{"compound": "BaZnGe", "space_group": "P63/mmc", "system": "+2.4% biaxial strain in the (0001) plane", "method": "HSEsol", "lowest optical phonon frequency at Γ (imaginary shown as negative) [1/cm]": 66.66}
{"compound": "Cu2IrMg", "space_group": "P4/mmm", "method": "PET-OMAD-S (machine-learned potential)", "bulk modulus B0 [GPa]": 151}